First-principles data

r2SCAN gives TiNbCAs (space group P-6m2, hexagonal) a resistivity from phonons at 300 K (in the basal plane) of 42.77 μΩ cm, a resistivity from phonons at 300 K (along c) of 48.82 μΩ cm, an electron-phonon coupling constant λ of 0.203 and an electrons' mean free path at 300 K of 9.348 nm.
r2SCAN predicts that WAl5 (space group R-3c, rhombohedral) has a resistivity from phonons at 300 K (in the basal plane) of 18.36 μΩ cm, a resistivity from phonons at 300 K (along c) of 20.56 μΩ cm, an electron-phonon coupling constant λ of 0.285 and an electrons' mean free path at 300 K of 11.97 nm.
r2SCAN gives Hf2V3NbN6 (space group P-6m2) a resistivity from phonons at 300 K (in the basal plane) of 33.16 μΩ cm, a resistivity from phonons at 300 K (along c) of 155.9 μΩ cm, an electron-phonon coupling constant λ of 0.345 and an electrons' mean free path at 300 K of 4.944 nm.
PBEsol gives CaHf2Ir2 (space group I4/mmm, tetragonal) (lattice fixed to that of CaNb2Ir2) a resistivity from phonons at 300 K (in the basal plane) of 38.26 μΩ cm, a resistivity from phonons at 300 K (along c) of 25.58 μΩ cm, an electron-phonon coupling constant λ of 0.428 and an electrons' mean free path at 300 K of 5.238 nm.
r2SCAN gives ScPt2Cd (space group I-4m2, tetragonal) a resistivity from phonons at 300 K (in the basal plane) of 9.479 μΩ cm, a resistivity from phonons at 300 K (along c) of 11.55 μΩ cm, an electron-phonon coupling constant λ of 0.189 and an electrons' mean free path at 300 K of 17.84 nm.
PBEsol predicts that Ca5Mg (space group P-62m) (remark: doubtful) has a resistivity from phonons at 300 K (in the basal plane) of 41.79 μΩ cm, a resistivity from phonons at 300 K (along c) of 66.39 μΩ cm, an electron-phonon coupling constant λ of 0.120 and an electrons' mean free path at 300 K of 13.47 nm.
r2SCAN gives Rh3Pt (space group I4/mmm, tetragonal) a resistivity from phonons at 300 K (in the basal plane) of 6.130 μΩ cm, a resistivity from phonons at 300 K (along c) of 6.837 μΩ cm, an electron-phonon coupling constant λ of 0.422 and an electrons' mean free path at 300 K of 6.502 nm.
r2SCAN gives Sc2SnTe (space group R3m, rhombohedral) (remark: doubtful) a resistivity from phonons at 300 K (in the basal plane) of 44.17 μΩ cm, a resistivity from phonons at 300 K (along c) of 38.77 μΩ cm, an electron-phonon coupling constant λ of 0.145 and an electrons' mean free path at 300 K of 14.42 nm.
r2SCAN predicts that Rh5Cu (space group P4/mmm) has a resistivity from phonons at 300 K (in the basal plane) of 8.686 μΩ cm, a resistivity from phonons at 300 K (along c) of 10.56 μΩ cm, an electron-phonon coupling constant λ of 0.381 and an electrons' mean free path at 300 K of 5.645 nm.
r2SCAN predicts that Cu3Te2 (space group P-3m1, trigonal) has a resistivity from phonons at 300 K (in the basal plane) of 17.89 μΩ cm, a resistivity from phonons at 300 K (along c) of 26.46 μΩ cm, an electron-phonon coupling constant λ of 0.317 and an electrons' mean free path at 300 K of 9.229 nm.
PBEsol predicts that Ti2WCu (space group P4/mmm, tetragonal) (lattice fixed to that of Ti2WAl) has a resistivity from phonons at 300 K (in the basal plane) of 33.43 μΩ cm, a resistivity from phonons at 300 K (along c) of 31.66 μΩ cm, an electron-phonon coupling constant λ of 0.594 and an electrons' mean free path at 300 K of 3.069 nm.
r2SCAN gives ordered Ti1.5Zr1.5Au (space group R32, rhombohedral) (lattice fixed to that of Ti3Nb3Au2) a resistivity from phonons at 300 K (in the basal plane) of 36.35 μΩ cm, a resistivity from phonons at 300 K (along c) of 36.20 μΩ cm, an electron-phonon coupling constant λ of 0.426 and an electrons' mean free path at 300 K of 4.362 nm.
PBEsol gives Ti4SnPN2 (space group P-6m2, hexagonal) a resistivity from phonons at 300 K (in the basal plane) of 19.81 μΩ cm, a resistivity from phonons at 300 K (along c) of 68.94 μΩ cm, an electron-phonon coupling constant λ of 0.356 and an electrons' mean free path at 300 K of 6.079 nm.
PBEsol gives CaCo2Ge2 (space group I4/mmm, tetragonal) a resistivity from phonons at 300 K (in the basal plane) of 17.68 μΩ cm, a resistivity from phonons at 300 K (along c) of 9.640 μΩ cm, an electron-phonon coupling constant λ of 0.171 and an electrons' mean free path at 300 K of 12.65 nm.
r2SCAN predicts that Pt2CuIn (space group I4/mmm, tetragonal) has a resistivity from phonons at 300 K (in the basal plane) of 4.472 μΩ cm, a resistivity from phonons at 300 K (along c) of 2.666 μΩ cm, an electron-phonon coupling constant λ of 0.154 and an electrons' mean free path at 300 K of 30.49 nm.
r2SCAN gives Co3PtSi4 (space group R3) (on the lattice of Co3NiSi4) a resistivity from phonons at 300 K (in the basal plane) of 34.48 μΩ cm, a resistivity from phonons at 300 K (along c) of 30.63 μΩ cm, an electron-phonon coupling constant λ of 0.347 and an electrons' mean free path at 300 K of 5.365 nm.
r2SCAN gives NbAu2Ag (space group P4/mmm, tetragonal) a resistivity from phonons at 300 K (in the basal plane) of 12.58 μΩ cm, a resistivity from phonons at 300 K (along c) of 23.46 μΩ cm, an electron-phonon coupling constant λ of 0.456 and an electrons' mean free path at 300 K of 6.923 nm.
Measurements on unstrained Mo (Im-3m) find a resistivity of 5.6 μΩ cm (293 K, wire) and a resistivity of 5 μΩ cm. Measurements on unstrained Mo (bcc, Im-3m) find an electron–phonon coupling constant of 0.41 (by McMillan's formula, from McMillan equation with mu* = 0.13). r2SCAN gives Mo (molybdenum) ((111) biaxial strain, ε = +0.8%) a resistivity from phonons at 300 K (in the basal plane) of 5.584 μΩ cm, a resistivity from phonons at 300 K (along c) of 5.565 μΩ cm, an electron-phonon coupling constant λ of 0.425 and an electrons' mean free path at 300 K of 12.98 nm.
r2SCAN gives MgScCu (space group P-62m, hexagonal) (lattice fixed to that of MgScRh) a resistivity from phonons at 300 K (in the basal plane) of 47.16 μΩ cm, a resistivity from phonons at 300 K (along c) of 24.51 μΩ cm, an electron-phonon coupling constant λ of 0.484 and an electrons' mean free path at 300 K of 3.677 nm.
r2SCAN predicts that Ru3Al5 (space group P4mm, tetragonal) has a resistivity from phonons at 300 K (in the basal plane) of 30.29 μΩ cm, a resistivity from phonons at 300 K (along c) of 94.74 μΩ cm, an electron-phonon coupling constant λ of 0.893 and an electrons' mean free path at 300 K of 5.536 nm.
PBEsol predicts that ordered Mg0.5Zn0.5Ag (space group P4/mmm, tetragonal) has a resistivity from phonons at 300 K (in the basal plane) of 4.953 μΩ cm, a resistivity from phonons at 300 K (along c) of 5.197 μΩ cm, an electron-phonon coupling constant λ of 0.310 and an electrons' mean free path at 300 K of 18.62 nm.
PBEsol predicts that TiMoN2 (space group P-6, hexagonal) (lattice fixed to that of ZrMoN2) (remark: doubtful) has a resistivity from phonons at 300 K (in the basal plane) of 37.63 μΩ cm, a resistivity from phonons at 300 K (along c) of 70.06 μΩ cm, an electron-phonon coupling constant λ of 0.173 and an electrons' mean free path at 300 K of 9.106 nm.
r2SCAN gives SrMoIr (space group P4/nmm, tetragonal) a resistivity from phonons at 300 K (in the basal plane) of 23.73 μΩ cm, a resistivity from phonons at 300 K (along c) of 167.5 μΩ cm, an electron-phonon coupling constant λ of 0.437 and an electrons' mean free path at 300 K of 5.562 nm.
r2SCAN gives TiP (titanium monophosphide) (space group R3m, rhombohedral) (remark: doubtful) a resistivity from phonons at 300 K (in the basal plane) of 30.90 μΩ cm, a resistivity from phonons at 300 K (along c) of 60.02 μΩ cm, an electron-phonon coupling constant λ of 0.131 and an electrons' mean free path at 300 K of 9.705 nm.
r2SCAN gives LaW2Si2C (space group P4/mmm, tetragonal) a resistivity from phonons at 300 K (in the basal plane) of 34.84 μΩ cm, a resistivity from phonons at 300 K (along c) of 46.63 μΩ cm, an electron-phonon coupling constant λ of 0.536 and an electrons' mean free path at 300 K of 4.603 nm.
r2SCAN gives V3AgCu (space group I4mm, tetragonal) a resistivity from phonons at 300 K (in the basal plane) of 43.33 μΩ cm, a resistivity from phonons at 300 K (along c) of 56.07 μΩ cm, an electron-phonon coupling constant λ of 0.601 and an electrons' mean free path at 300 K of 2.731 nm.
r2SCAN predicts that La2PtNiB2N2 (space group P-4m2, tetragonal) has a resistivity from phonons at 300 K (in the basal plane) of 33.77 μΩ cm, a resistivity from phonons at 300 K (along c) of 37.92 μΩ cm, an electron-phonon coupling constant λ of 0.708 and an electrons' mean free path at 300 K of 4.532 nm.
r2SCAN gives ordered SrAgSi0.5Ge0.5 (space group P4mm, tetragonal) a resistivity from phonons at 300 K (in the basal plane) of 27.55 μΩ cm, a resistivity from phonons at 300 K (along c) of 170.5 μΩ cm, an electron-phonon coupling constant λ of 0.395 and an electrons' mean free path at 300 K of 5.101 nm.
r2SCAN predicts that Ti4AuInN2 (space group P-6m2, hexagonal) has a resistivity from phonons at 300 K (in the basal plane) of 32.43 μΩ cm, a resistivity from phonons at 300 K (along c) of 66.86 μΩ cm, an electron-phonon coupling constant λ of 0.389 and an electrons' mean free path at 300 K of 4.989 nm.
r2SCAN predicts that HfVN2 (space group P-6) (on the lattice of NbVN2) has a resistivity from phonons at 300 K (in the basal plane) of 50.45 μΩ cm, a resistivity from phonons at 300 K (along c) of 77.82 μΩ cm, an electron-phonon coupling constant λ of 0.517 and an electrons' mean free path at 300 K of 2.415 nm.
PBEsol gives Ti2CN (space group I4_1/amd, tetragonal) a resistivity from phonons at 300 K (in the basal plane) of 11.77 μΩ cm, a resistivity from phonons at 300 K (along c) of 18.67 μΩ cm, an electron-phonon coupling constant λ of 0.393 and an electrons' mean free path at 300 K of 7.842 nm.
r2SCAN predicts that NiCu2Pt (space group P4/mmm, tetragonal) has a resistivity from phonons at 300 K (in the basal plane) of 5.722 μΩ cm, a resistivity from phonons at 300 K (along c) of 6.657 μΩ cm, an electron-phonon coupling constant λ of 0.226 and an electrons' mean free path at 300 K of 14.25 nm.